Simulation summary

r²SCAN predicts that a neutral Au vacancy in Hf2Au (I4/mmm) (Au-rich) has a formation energy E_f of 2.31 eV. r²SCAN predicts that a neutral vacant Zn site (Vac(Zn)) in AgZn₂GaSe₄ (I4̄2m, no. 121) (Zn-rich limit) has a formation energy E_f of 3.13 eV.